## omega-phase titanium, vanadium on a lattice site (11-fold site), 1/36 substitution
DFT (r2SCAN) results
substitutional energy: 0.35 eV